AmOBr in P4/nmm
functional: r2SCAN
plasma frequency: 0.52 eV
square root of the mean-square Fermi velocity: 0.92 ×10⁵ m/s
ρλ: 183 ×10⁻¹⁶ Ω m²
minimum plasma frequency: 0.04 eV
maximum Drude plasma frequency: 0.63 eV
resistivity–mean free path product along the best axis: 122 ×10⁻¹⁶ Ω m²